Within r²SCAN+rVV10, Ba₂PtGa (#160) is found to have a states at the Fermi level of 0.80 per eV per atom.